- C18H16O4S2 (P21/c), at 4 GPa: HSE06+D3 computed bandgap 3.41 eV